Simulation summary

interstitial O near the interface of amorphous HfO2 on amorphous InGa3Zn2O8, 6.3 Å into the amorphous InGa3Zn2O8 from interface 1, bonded to 1 Ga + 1 O at charge +1, bonded to 1 Ga + 1 In + 2 Zn at charge -2 | r²SCAN (remark: one site in one model; includes a wider rearrangement of the stack; the defect moves or rebonds away from this site; not converged with the cell's size; its depth differs with its charge; the same calculation in HSE06 missed its lab check) | spacing of the (q/q−1) and (q+1/q) charge transition levels, U_eff = ε(q/q−1) − ε(q+1/q), at q = 0: 1.14 eV | spacing of the (q/q−1) and (q+1/q) charge transition levels, U_eff = ε(q/q−1) − ε(q+1/q), at q = -1: -0.92 eV
interstitial C near the nitrided SiO2/4H-SiC(11-20) interface, amorphous SiO2 side of interface 2, depth 5.3 Å, bound to 1 O and 1 Si in the +2 charge state, 1 O and 2 Si in the -1 state | r²SCAN (remark: one site in one model; includes a wider rearrangement of the stack; the same calculation in HSE06 missed its lab check) | spacing of the (q/q−1) and (q+1/q) charge transition levels, U_eff = ε(q/q−1) − ε(q+1/q), at q = +1: 0.22 eV | spacing of the (q/q−1) and (q+1/q) charge transition levels, U_eff = ε(q/q−1) − ε(q+1/q), at q = 0: 3.01 eV
H_i in the interfacial region of HfSiO4 on Si(001), 0.1 Å into the amorphous HfSiO4 from interface 2, the lower (001) face of Si against HfSiO4, bonded to 2 Si at charge +1, bonded to 1 Si at charge -1 | HISS (remark: one site in one model; the same calculation in HSE06 missed its lab check) | spacing of the (q/q−1) and (q+1/q) charge transition levels, U_eff = ε(q/q−1) − ε(q+1/q), at q = 0: 0.13 eV
an As vacancy near the interface of Al2O3 on As-terminated GaAs(001), 9.4 Å into the GaAs from interface 1, the upper As-terminated (001) face of GaAs against Al2O3, at a site bonded to 4 Ga | TASK (remark: one site in one model; the same calculation in HSE06 missed its lab check) | spacing of the (q/q−1) and (q+1/q) charge transition levels, U_eff = ε(q/q−1) − ε(q+1/q), at q = +2: -0.48 eV | spacing of the (q/q−1) and (q+1/q) charge transition levels, U_eff = ε(q/q−1) − ε(q+1/q), at q = +1: 1.23 eV | spacing of the (q/q−1) and (q+1/q) charge transition levels, U_eff = ε(q/q−1) − ε(q+1/q), at q = 0: -0.30 eV
Ga vacancy near the GaAs(110)/HfO2 interface, 7.1 Å deep in GaAs at the lower interface 2, GaAs(110)/HfO2, 4 As neighbours | TASK (remark: one site in one model; the defect moves or rebonds away from this site; the same calculation in HSE06 missed its lab check) | spacing of the (q/q−1) and (q+1/q) charge transition levels, U_eff = ε(q/q−1) − ε(q+1/q), at q = +2: -0.75 eV | spacing of the (q/q−1) and (q+1/q) charge transition levels, U_eff = ε(q/q−1) − ε(q+1/q), at q = +1: 1.31 eV | spacing of the (q/q−1) and (q+1/q) charge transition levels, U_eff = ε(q/q−1) − ε(q+1/q), at q = 0: -1.05 eV | spacing of the (q/q−1) and (q+1/q) charge transition levels, U_eff = ε(q/q−1) − ε(q+1/q), at q = -1: 0.64 eV
interstitial Cu near the interface of amorphous Al2O3 on amorphous InGaZnO4, 1.2 Å into the amorphous InGaZnO4 from interface 1, bonded to 4 O at charge +3, bonded to 3 O at charge +1 | TASK (remark: one site in one model; not converged with the cell's size) | spacing of the (q/q−1) and (q+1/q) charge transition levels, U_eff = ε(q/q−1) − ε(q+1/q), at q = +2: 1.87 eV
interstitial H near the Al2O3/Al0.25Ga0.75N(0001) interface, 5.0 Å into the Al0.25Ga0.75N from interface 2, the N face, (000-1), of Al0.25Ga0.75N against Al2O3, bonded to 1 N at charge +1, bonded to 1 Al + 2 Ga at charge -1 | TASK (remark: one site in one model; the same calculation in HSE06 missed its lab check) | spacing of the (q/q−1) and (q+1/q) charge transition levels, U_eff = ε(q/q−1) − ε(q+1/q), at q = 0: -1.99 eV